Compound; Symmetry; Theory; Result
Li6PO5F; F-43m; DFT-r2SCAN; "ρ_calc 2.144 g/cm3; mean nearest-neighbor separation 1.834 Å; cell parameter a 8.101 Å; mean bond length between the F site and its 12 nearest neighbours 2.867 Å"
TiNb3C3; R3m; DFT-r2SCAN; "ρ_calc 7.004 g/cm3; mean nearest-neighbor separation 2.175 Å; cell parameter a 3.116 Å; lattice parameter c 30.68 Å; mean bond length between the Ti site and its 3 nearest neighbours 2.089 Å"
CdMg3TeSSe2; Amm2; DFT-r2SCAN; "ρ_calc 3.784 g/cm3; mean nearest-neighbor separation 2.573 Å; cell parameter a 4.274 Å; cell length b 8.587 Å; lattice parameter c 12.03 Å; mean bond length between the Mg site and its 4 nearest neighbours 2.600 Å"
Ga3InN4; R3m; DFT-r2SCAN; "ρ_calc 6.368 g/cm3; mean nearest-neighbor separation 1.960 Å; cell parameter a 3.263 Å; lattice parameter c 32.24 Å; mean bond length between the In site and its 4 nearest neighbours 2.106 Å"
Fr2Na3Cl5; C2/m; DFT-PBEsol; "ρ_calc 3.790 g/cm3; mean nearest-neighbor separation 2.892 Å; cell parameter a 15.29 Å; cell length b 4.447 Å; lattice parameter c 10.86 Å; β (conventional cell) 124.8 degrees"
BeCu2SnTe4; I-42m; DFT-r2SCAN; "ρ_calc 5.878 g/cm3; mean nearest-neighbor separation 2.542 Å; cell parameter a 5.986 Å; lattice parameter c 12.07 Å; mean bond length between the Te site and its 4 nearest neighbours 2.605 Å"
Y2LuAlO; P4/mmm; DFT-r2SCAN; "ρ_calc 6.416 g/cm3; mean nearest-neighbor separation 2.515 Å; average bond length from Y to its 2 closest atoms 2.375 Å; average bond length from Lu to its 2 closest atoms 2.270 Å"
WNi2; P6/mmm; DFT-r2SCAN; "ρ_calc 13.77 g/cm3; mean nearest-neighbor separation 2.411 Å; cell parameter a 4.063 Å; lattice parameter c 2.540 Å; mean bond length between the W site and its 14 nearest neighbours 2.649 Å"
NbCr2C2N; Amm2; DFT-PBEsol; "ρ_calc 7.216 g/cm3; mean nearest-neighbor separation 2.070 Å; cell parameter a 2.682 Å; cell length b 8.334 Å; lattice parameter c 4.837 Å; mean bond length between the Cr site and its 6 nearest neighbours 2.055 Å"
In2Al3Sb5; I-4m2; DFT-r2SCAN; "ρ_calc 4.820 g/cm3; mean nearest-neighbor separation 2.715 Å; cell parameter a 4.480 Å; lattice parameter c 31.56 Å; mean bond length between the Sb site and its 4 nearest neighbours 2.741 Å"
InAlGa2P3As; Pm; DFT-HSE06; "ρ_calc 4.178 g/cm3; mean nearest-neighbor separation 2.397 Å; cell parameter a 6.891 Å; cell length b 3.978 Å; lattice parameter c 6.903 Å; β (conventional cell) 109.4 degrees"
TaHfS3Se; P3m1; r2SCAN+rVV10; "ρ_calc 6.866 g/cm3; mean nearest-neighbor separation 2.525 Å; cell parameter a 3.530 Å; lattice parameter c 11.98 Å; mean bond length between the Ta site and its 6 nearest neighbours 2.549 Å"